DFT results

formula & case & method & remark & ω$_{harm}$ (intensity-weighted mean) [1/cm] \\
\hline
OH-terminated α-cristobalite SiO$_2$(101) with 4.9 single Si-OH groups per nm² & band of the Hf-N stretch of N bonded to two C and Hf (mixed with the skeletal bend at N bonded to two C and Hf; rock of CH3 bonded to N; 2 modes per cell) at the reacting site after the step Ge-O-H* + Hf(NMe2)4 → Ge-O-Hf(NMe2)3* + HNMe2 (earlier: GeCl4 binds at O-H and loses Cl as HCl, then H2O replaces the grafted group's Cl with OH, releasing HCl (three times)), 1.6 nm² surface cell & rev-vdW-DF2 & such values missed their lab check in r2SCAN+rVV10; the product may have lower forms & 511 \\